First-principles data

r2SCAN predicts that the (110) surface of Nb2V5MnSiB4 (I4cm) (no spin) has a surface energy per unit area of 3.37 J/m^2. r2SCAN gives (NH4)3Ta3Cl10 (11-20) (#166) a surface energy per unit area of 0.10 J/m^2. r²SCAN+U gives 1T-Li2NiO2 (0001) a surface energy per unit area of 0.51 J/m^2. r2SCAN gives Zr8MnRu3O2 (20-25) (#166) a surface energy per unit area of 2.00 J/m^2. r²SCAN+rVV10 gives MgHgSe2 (102) (#122) a surface energy per unit area of 0.46 J/m^2. r2SCAN predicts that Fe2TaAl (10-11) (#156) has a surface energy per unit area of 2.56 J/m^2. r²SCAN+rVV10 predicts that PdS2O7 (10-10) (#176) has a surface energy per unit area of 0.04 J/m^2. r2SCAN predicts that the (102) surface of Mn5GeB2 (I4/mcm) has a surface energy per unit area of 1.95 J/m^2.